Simulation summary

Calculations on Al3B5C (Amm2) (-1.5% biaxial strain in the (001) plane) with PBE yield a lattice constant a of 3.451 Å, a lattice constant b of 2.886 Å, a lattice constant c of 15.32 Å, a density of 3.199 g/cm³, a mean distance to the nearest neighbour of 1.902 Å and a shortest distance from Al to its first shell of neighbours of 2.345 Å.
Calculations on Ti6InSb (P-6m2) (at 7.5 GPa) with PBE yield a volume of 16.9 Å³/atom.
Calculations on GaIn₃Se₂S₂ (P3m1, no. 156) ((0001) in-plane biaxial strain of -2%) with PBE+D3(BJ) yield a calculated band gap of 0.94 eV.
With LDA, we obtain for SnPbCs₄Se₆ (Cm, no. 8) ((001) in-plane biaxial strain of +3%) an energy relative to the unstrained cell of 5.437 meV/atom and a mean in-plane stress, positive in tension of 0.734 GPa.